Q: What does HISS give for a neutral Se monovacancy (VSe) (5-fold site) in MgY3Sc3Se8 [No. 166] (supercell of 30 atoms)?
A: The DOS within ~0.4 eV of EF is 0.254 states/eV per atom.

Task: estimate the LDA result for TiTaAl4 [No. 63].
Answer: DOS within ~0.4 eV of EF 0.449 states/eV per atom